[r2SCAN] W7N [I4/m], (101) surface: E_vac − EF = 4.41 eV
[r2SCAN] NaAl4W3Re4O27 (001) [P21]: E_vac − EF = 5.71 eV